## Al7 In1 N8 [Cm, #8], O in an interstitial position (O_i), chemically ordered alloy
DD-RSH-CAM results
remark: a lower state may be missing; this method missed its lab check
minimum stable charge q_min: -2 e

## neutral Al–O bond hydrolysis in Al(OH)F(H2O)–OAl(OH)2(H2O) (Al2O3 cluster model) in water, hydrolyzed in pure water, 3 more waters included explicitly
ωB97M-V/SMD//B3LYP-D4 results
remark: this method missed its lab check; the metal has fewer neighbors than in many solids, so may react far more easily than its film; the metal may hold too few waters; ωB97M-V's barriers on metals are below measured ones; forms with a further bridge, which can be much lower, were left out
largest free energy barrier at 25 °C measured from the reactants or any preceding minimum: 38.3 kJ mol⁻¹
decadic logarithm of the Eyring–Polanyi rate per bond in s⁻¹ at 25 °C in neat water: 6.1

## scission of surface-bound SiH3SiH2 into surface-bound SiH3 and SiH2 on the Co/Si termination of CoSi2(110)
r2SCAN+rVV10//rev-vdW-DF2 results
remark: not checked against measurements; a bond is so stretched that an adsorbate may be little more than its pieces
surface reaction energy ΔE, each adsorbate in its own cell: -0.15 eV

## atomic Cl adsorbed on Al-terminated θ-CuAl2(001) precovered with 8.2 Cl per nm², slab area 1.46 × 10⁻¹⁴ cm² per cell
RPBE//rev-vdW-DF2 results
remark: the same calculation in rev-vdW-DF2 missed its lab check on clean surfaces; the surface itself rearranges
adsorption energy E_ads (negative = bound): -2.55 eV
ΔΔE_ads vs. clean surface (positive = weaker binding): 1.03 eV